First-principles data

| formula | space group | case | functional | shortest Co-Co distance (among the unstrained crystal's neighbours, at the highest stress) [Å] | longest Co-Co distance (among the unstrained crystal's neighbours, at the highest stress) [Å] |
|---|---|---|---|---|---|
| Co | P6₃/mmc | in tension along [2-1-10], other stresses relaxed | DFT (PBEsol) | 2.43 | 2.66 |